First-principles data

With r2SCAN+rVV10//rev-vdW-DF2, we obtain for SiH3 adsorbed on Mo(321) precovered with 1.8 acac per nm² (1.67 nm² cell, acac: acetylacetonate) (remark: the same calculation in rev-vdW-DF2 missed its lab check on clean surfaces; the layer has a lower arrangement that the search missed; the clean surface's cell may differ in width) a change in adsorption energy from the clean surface (positive if weaker) of -0.15 eV.
Calculations on Ru(C6H6)(tmm) adsorbed on Ru(0001) precovered with 3.1 tmm per nm² (1.59 nm² cell, tmm: trimethylenemethane) with RPBE//rev-vdW-DF2 (remark: the same calculation in rev-vdW-DF2 missed its lab check on clean surfaces; it binds differently on the clean surface) yield a change in adsorption energy from the clean surface (positive if weaker) of 0.15 eV.